DFT results

Task: estimate the r²SCAN result for Co interstitial in a-GeO2 (charge 0, mean over cells) (remark: a learned potential made the glass; charge or spin leaves the guest in some cells).
Answer: Bader charge on the cobalt (Co) atom at the migration transition state 0.96 e, M_tot (migration transition state) 3 Bohr magnetons, distance from Co to its nearest atom at the transition state of migration 1.95 angstrom and saddle-point strain energy of the amorphous network during migration 3.27 eV